Computed values

r2SCAN gives MoBe2 (Fd-3m) a formation energy of -0.33 eV/atom. HSE06 gives TlF (I4/m, tetragonal) a computed minimum direct energy gap of 3.75 eV. Experimentally, MnCoSi (TiNiSi type, Pnma) has an ordered moment of 3 μB (for Mn, approximate). r2SCAN gives MnCoSi (P-62m) a largest atomic magnetic moment of 3.33 Bohr magnetons, a μ_0M_s of 1.37 T, a spin polarization ratio at the Fermi energy (absolute value) of 72 % and an energy of the lowest non-ferromagnetic order relative to the ferromagnetic state of 94 meV per magnetic atom. r2SCAN predicts that Au3In3Sn4Bi2 (P3m1) has a mass density of 9.49 g/cm3, a cohesive energy Ec of 3.02 eV/atom and a DOS at the Fermi level of 0.38 per eV per atom. HSE06 gives Cs2TlGaF6 (R3, rhombohedral) a computed band gap of 6.67 eV. In the lab, LaCoO3 (phase not stated) shows a saturation moment per atom of 0.12 μB (10 K, tensile-strained epitaxial film on LSAT(110), magnetization curve). r2SCAN+U gives LaCoO3 (Pnma, orthorhombic) a largest atomic magnetic moment of 2.90 Bohr magnetons, a μ_0M_s of 0.00 T and an energy of the lowest non-ferromagnetic order relative to the ferromagnetic state of -15.4 meV per magnetic atom. r2SCAN predicts that CrAlP2 (I-42d, tetragonal) has a formation energy of -0.35 eV/atom. HSE06 gives Ag2GeBr6 (R-3, rhombohedral) a computed minimum direct energy gap of 1.75 eV. r2SCAN predicts that Zr2Co3CuSn2 (P-4m2, tetragonal) has a formation energy of -0.32 eV/atom. HSEsol predicts that Li2CdSiS4 (I-4, tetragonal) has a formation energy of -1.10 eV/atom. r2SCAN+U predicts that RbCo2F7 (P2/c, monoclinic) has a formation energy of -2.36 eV/atom. PBE gives Be(HF2)F (I212121) a formation energy of -2.57 eV/atom.